Calculated properties

Within r2SCAN+rVV10, the band of the O-H stretch of OH bonded to Si (one mode per cell) at the reacting site after the step Sn-O-H* + HfCl4 → Sn-O-HfCl3* + HCl (earlier: SnCl4 binds at O-H and loses Cl as HCl, then H2O replaces the grafted group's Cl with OH, releasing HCl (three times)) on α-cristobalite SiO2(101) with 4.9 single silanols per nm² (1.6 nm² cell) (remark: such values missed their lab check in r2SCAN+rVV10; the product may have lower forms) is found to have an ω_harm of 3813 1/cm, an anharmonic wavenumber estimated from a Morse potential of 3626 1/cm and a harmonic frequency with H replaced by D of 2777 1/cm.

N on O's site near the interface of amorphous Al2O3 on amorphous InGaZnO4 (0.6 Å into the amorphous InGaZnO4 from interface 2, at a site bonded to 1 Al + 1 Ga + 1 In, Fermi level at the VBM of amorphous InGaZnO4, against N2 molecules and O2 molecules) was studied in r2SCAN meta-GGA (remark: one site in one model; includes a wider rearrangement of the stack; not converged with the cell's size; an unsure charge correction; its depth differs with its charge; not checked against measurements), where its E_form(q = +5) equals 0.45 eV and its E_form(q = +4) equals 1.44 eV.

gaseous IrBr(CO)3 (name: bromotricarbonyliridium) was studied in G0W0@ωB97X-D3(BJ)//ωB97X-D3(BJ) (remark: not checked against measurements), where its ionization energy of occupied level 7, counted from the highest, degenerate levels grouped equals 11.8 eV, its ionization energy of occupied level 8, counted from the highest, degenerate levels grouped equals 15.6 eV, its ionization energy of occupied level 9, counted from the highest, degenerate levels grouped equals 16.5 eV, its ionization energy of occupied level 10, counted from the highest, degenerate levels grouped equals 17.1 eV, its ionization energy of occupied level 11, counted from the highest, degenerate levels grouped equals 17.4 eV and its ionization energy of occupied level 12, counted from the highest, degenerate levels grouped equals 18.2 eV.

Within HSE06 on r2SCAN geometries, interstitial Na at the Te core of the Frank partial of interstitial type in cadmium(II) telluride (F-43m, cubic) (1/3⟨111⟩ partial dislocation, line along ⟨110⟩, fault in the (111) plane, core configuration of lowest energy found, periodic images of the defect 18.5 Å apart along the line) (remark: not checked against measurements; includes the potential of a charged line, which depends on the cell) is found to have an ε(+1/-1) − E_VBM,bulk at the core of 1.00 eV.

The Sc(Al)-Li(Al) associate in aluminium nitride (charge +1, spin 3/2, about Cs symmetry, nucleus: N with 2 Al at 1.86 Å, 1 Li at 1.99 Å and 1 Sc at 2.03 Å, 3.28 Å from the atom with the most spin) was studied in r2SCAN on HSE06 geometries, where its quadrupolar coupling constant CQ for nitrogen-14 equals 1.79 MHz and its Voronoi spin population of the atom equals 0.302 electrons.

Within r2SCAN ΔSCF on r2SCAN+rVV10 geometries, a Cl atom (bonded to Hf of the surface) of reacted SiMeCl3 (split into CH3Cl2Si (on O) and Cl (on Hf)) on amorphous HfO2 with 6.7 OH per nm² (coverage 0.84 per nm²) (remark: not checked against measurements; one small patch, and a learned potential made the glass; other products may be lower) is found to have a core-level Cl 2p3/2 binding-energy shift (relative to Cl bonded to Si in gaseous SiMeCl3) of -4.15 eV, an initial-state part of the Cl 2p3/2 shift (relative to Cl bonded to Si in gaseous SiMeCl3) of -2.65 eV and a final-state (screening) part of the Cl 2p3/2 shift (relative to Cl bonded to Si in gaseous SiMeCl3) of -1.50 eV.

Within optB88-vdW//rev-vdW-DF2, the reaction Al(CH3)3* → Al(CH3)2* + CH3* on Al-terminated γ-TiAl(110) precovered with 3.7 CH3CH(CH3)O per nm² (supercell area of 1.37 nm²) (remark: the same calculation in rev-vdW-DF2 missed its lab check on clean surfaces' barriers; the layer rearranges into a higher form than its reference, and a lower one may exist; the search may have missed a lower arrangement of the layer; the barrier may be far too high, as the top wasn't joined to the reactant; no saddle, as the path falls straight to the products) is found to have an energy of the highest point on the proposed reaction path with respect to the isolated adsorbed products of 1.49 eV and a maximum energy along the proposed reaction path, relative to the gas-phase reactant of 0.04 eV.

Mo(Ti) in rhombohedral barium metatitanate (R3m, rhombohedral) was studied in HSE06 hybrid DFT (remark: less sure for a partly filled d or f shell; a charge may not be stable; the host's gap is unsure), where its trap level Et − Ev (0/+1) equals 2.87 eV, its trap depth Ec − Et (0/+1) equals 1.28 eV, its trap level Et − Ev (-1/0) equals 2.95 eV and its trap depth Ec − Et (-1/0) equals 1.21 eV.

Within harmonic transition-state theory on optB88-vdW//rev-vdW-DF2, CCF₃(ads) → CCF₂(ads) + F(ads) on the Ir(100) surface (remark: the same calculation in rev-vdW-DF2 missed its lab check on barriers) is found to have a log10 kf(200 °C) in s⁻¹ of 2.5, a log10 kf(300 °C) in s⁻¹ of 4.3, a log10 kf(400 °C) in s⁻¹ of 5.6 and a log10 of the reverse rate constant in s⁻¹ at 300 °C, per site at unit coverages of 6.3.

Within PBEsol at r2SCAN's lattice, Si(La) in hexagonal lanthanum sesquioxide (P-3m1, trigonal) (charge +1, nearly C3v symmetry, local vibrational mode: the 3rd highest of 3, mainly a stretch of O-Si) (remark: its lab check passed, but had no case like this) is found to have a harmonic vibrational wavenumber of 751 1/cm.

Within HSE06 hybrid DFT, Cr on Ge's site in rutile GeO2 (P42/mnm) (in its lowest form at each charge) (remark: the supercell may bias an open shell's anisotropy; not checked against measurements) is found to have a minimum principal component of the elastic dipole tensor for q = 0 (positive = expansive) of -0.6 eV, a second-largest principal component of the elastic dipole tensor for charge state 0 (positive if the defect expands the lattice) of 0.0 eV and a largest principal value of the elastic dipole tensor in charge state 0 (positive for lattice expansion) of 2.1 eV.

Within rev-vdW-DF2 with HSE06 band edges, C(Bi) in paraguanajuatite (dibismuth triselenide) (Δμi = 0 for all elements, relative to the elemental phases) (remark: not checked against measurements) is found to have a ΔHf (EF = E_VBM + Eg/2) of 4.11 eV and a most stable charge state with the Fermi level at midgap of 1 e.